Relaxed structures from a DFT study of the reaction IrCl3* → IrCl2* + Cl* on Ir(111) precovered with 4.8 C2H5 per nm²

They can include metastable forms and reference structures, such as a clean host or a free molecule. Learned potentials proposed many of the starting structures, and made any amorphous part.

A slab (C10H25Ir96), relaxed in rev-vdW-DF2 with the first 64 atoms held:
131
Lattice="10.9144 0 0 -5.4572 9.4522 0 0 0 30" pbc="T T F"
Ir 1.364 0.788 6
Ir 4.093 0.788 6
Ir 6.822 0.788 6
Ir 9.55 0.788 6
Ir 0 3.151 6
Ir 2.729 3.151 6
Ir 5.457 3.151 6
Ir 8.186 3.151 6
Ir -1.364 5.514 6
Ir 1.364 5.514 6
Ir 4.093 5.514 6
Ir 6.822 5.514 6
Ir -2.729 7.877 6
Ir 0 7.877 6
Ir 2.729 7.877 6
Ir 5.457 7.877 6
Ir 0 0 8.228
Ir 2.729 0 8.228
Ir 5.457 0 8.228
Ir 8.186 0 8.228
Ir -1.364 2.363 8.228
Ir 1.364 2.363 8.228
Ir 4.093 2.363 8.228
Ir 6.822 2.363 8.228
Ir -2.729 4.726 8.228
Ir 0 4.726 8.228
Ir 2.729 4.726 8.228
Ir 5.457 4.726 8.228
Ir -4.093 7.089 8.228
Ir -1.364 7.089 8.228
Ir 1.364 7.089 8.228
Ir 4.093 7.089 8.228
Ir 0 1.575 10.456
Ir 2.729 1.575 10.456
Ir 5.457 1.575 10.456
Ir 8.186 1.575 10.456
Ir -1.364 3.938 10.456
Ir 1.364 3.938 10.456
Ir 4.093 3.938 10.456
Ir 6.822 3.938 10.456
Ir -2.729 6.301 10.456
Ir 0 6.301 10.456
Ir 2.729 6.301 10.456
Ir 5.457 6.301 10.456
Ir -4.093 8.665 10.456
Ir -1.364 8.665 10.456
Ir 1.364 8.665 10.456
Ir 4.093 8.665 10.456
Ir 1.364 0.788 12.684
Ir 4.093 0.788 12.684
Ir 6.822 0.788 12.684
Ir 9.55 0.788 12.684
Ir 0 3.151 12.684
Ir 2.729 3.151 12.684
Ir 5.457 3.151 12.684
Ir 8.186 3.151 12.684
Ir -1.364 5.514 12.684
Ir 1.364 5.514 12.684
Ir 4.093 5.514 12.684
Ir 6.822 5.514 12.684
Ir -2.729 7.877 12.684
Ir 0 7.877 12.684
Ir 2.729 7.877 12.684
Ir 5.457 7.877 12.684
Ir 0.002 0.002 14.888
Ir 5.478 0.008 14.927
Ir -1.361 2.37 14.905
Ir 1.37 2.379 14.908
Ir 4.112 2.356 14.914
Ir 6.819 2.353 14.902
Ir -2.714 4.713 14.908
Ir 0.002 4.71 14.926
Ir 2.718 4.715 14.91
Ir 5.461 4.735 14.907
Ir -1.35 7.084 14.893
Ir 1.369 7.094 14.914
Ir 4.101 7.078 14.902
Ir 6.814 7.072 14.907
Ir 2.719 9.444 14.904
Ir -2.717 9.45 14.889
Ir 6.817 3.936 17.05
Ir 0.004 1.559 17.06
Ir 2.729 1.555 17.061
Ir 8.195 1.57 17.056
Ir 4.107 3.944 17.056
Ir -2.715 6.31 17.063
Ir 0.001 6.304 17.06
Ir 2.745 6.287 17.05
Ir -1.362 8.647 17.061
Ir -4.077 8.674 17.054
Ir 4.121 8.674 17.053
Ir 5.451 1.573 17.225
Ir -1.388 3.938 17.226
Ir 1.388 3.928 17.213
Ir 5.471 6.304 17.245
Ir 1.402 8.637 17.232
C 5.339 1.671 19.35
C 1.518 3.816 19.334
C -1.647 3.957 19.342
C 1.623 8.348 19.337
C 5.577 6.581 19.368
H 3.686 3.792 19.474
H 1.75 7.266 19.512
H 6.269 7.429 19.507
H 5.366 2.736 19.609
H 1.302 2.769 19.6
H 8.282 3.511 19.553
H -2.313 6.019 19.649
H 3.745 8.81 19.61
H 6.275 1.238 19.717
H 3.184 1.414 19.651
H -0.902 3.251 19.735
H 0.702 4.435 19.71
H 4.581 6.932 19.674
H 6.822 4.829 19.784
H -0.571 5.815 19.819
H 0.647 8.618 19.765
H -1.349 9.363 19.792
H 8.145 0.744 19.879
H 2.953 5.362 19.858
C 4.146 0.995 20.003
C 2.814 4.274 19.956
C -1.537 5.319 20.012
C 2.758 9.104 20.013
C 6.006 5.407 20.234
H 5.182 4.713 20.425
H 2.856 4.015 21.033
H 4.18 1.125 21.102
H -1.66 5.228 21.108
H 2.77 8.895 21.1
H 6.364 5.771 21.214
